Calculated properties

[DFT-LDA] YScGa6 (P4/mmm): electronic density of states near the Fermi level (within about 0.2 eV) = 0.401 states/eV per atom
[HSE06 hybrid DFT] orthorhombic PtRhNiAl3 (Pmmm): electronic density of states near the Fermi level (within about 0.4 eV) = 0.270 states/eV per atom